With a photodiode's simulation (drift-diffusion, with HSE06's gap and AMSET on r2SCAN's bands), we obtain for iridium diphosphide [Pbca, No. 61] (wavelength: 630, thickness: 600, diameter: 10, bias: 0.5, gap: HSE06, bands: semilocal) a quantum efficiency at 630 nm of 32 %.